Simulation summary

Task: estimate the HISS result for the (110) surface of Ba2SrCl6 (space group Immm) (8.2 Å film).
Answer: electron affinity χ 1.43 eV

Task: estimate the GAM result for an iron-for-manganese substitution (Fe_Mn) in cubic TiMnRhSn (space group F4̄3m) (1 in 8) (remark: doubtful: the moment doesn't fit the electron count, so bands are partly filled on this k-mesh).
Answer: total magnetization of the cell 24.89 μB and highest spin moment of any atom 3.637 μB

Q: What does PBEsol+DMFT give for orthorhombic Pt₅NiGeSi₂ (010) (space group Amm2) (5.8 Å film)?
A: The highest long-lived on-site d-electron moment in the paramagnetic (PM) phase is 0.106 μB, the largest instantaneous d-shell magnetic moment is 0.997 μB and the quasiparticle mass enhancement is 1.138.

Task: estimate the PBEsol result for tetragonal HfPtPd₂ (100) (space group I4/mmm) (5.9 Å film).
Answer: specific surface energy 2.30 J/m²